DFT results

Q: What does DFT (r2SCAN) give for Co4Ni2Cu11 (R-3m) (remark: the magnetic order is undecided)?
A: The maximum magnetic moment on an individual atom is 1.97 μB, the net magnetization is 0.53 T, the magnitude of the spin polarization at the Fermi level is 45 % and the lowest energy among non-FM spin configurations, referenced to FM is 1 meV per magnetic atom.

Q: What does DFT (r2SCAN) give for Hf2SiO6 (P-1)?
A: The cell volume per atom is 11.1 Å³ per atom.

Task: estimate the DFT (r2SCAN) result for SmAgUO5 (P-1).
Answer: cell volume per atom 15.0 Å³ per atom

Q: What does DFT (r2SCAN) give for CoRhGe (Cmcm)?
A: The elastic shear modulus is 51 GPa and the Young's modulus of elasticity is 142 GPa.

Task: estimate the r²SCAN+rVV10 result for Cr2RuSb6 (Pnnm).
Answer: D_calc 7.77 g/cm3, energy relative to the most stable decomposition products 27 meV per atom and atomization energy per atom 3.58 eV per atom

Task: estimate the DFT (r2SCAN) result for CaCeEuYBi2Au2O12 (P1).
Answer: E_f -2.15 eV per atom

Q: What does r²SCAN+rVV10 give for Mn5TeCl9 (P21212)?
A: The cell volume per atom is 22.4 Å³ per atom.

Q: What does DFT (r2SCAN) give for Y5B (P63/mmc)?
A: The cell volume per atom is 29.3 Å³ per atom.

Task: estimate the r²SCAN+rVV10 result for CdGaAsO (P21/c).
Answer: E_f -0.92 eV per atom

Task: estimate the DFT (r2SCAN) result for Ca2GaSnN3 (P21/m).
Answer: D_calc 4.72 g/cm3, energy relative to the most stable decomposition products 69 meV per atom and atomization energy per atom 4.23 eV per atom

Q: What does hybrid DFT (HSE06) give for monoclinic zinc metasilicate pyroxene?
A: The calculated band gap E_g is 5.55 eV.

Q: What does DFT (r2SCAN) give for CaCoCrWSe6 (P3m1)?
A: The calculated minimum vertical gap between the valence and conduction bands is 0.93 eV.